First-principles data

When AgGa4Al in C2/c is calculated with r²SCAN, the colour CIELAB (L*) is 93, the colour CIELAB (a*) is 0.00, the colour CIELAB (b*) is 0.00 and the colour CIELAB (C*) is 1. We ran r²SCAN on LuCdSn in I4/mmm and found that its colour CIELAB (L*) is 78, its colour CIELAB (a*) is -3, its colour CIELAB (b*) is -1 and its colour CIELAB (C*) is 3.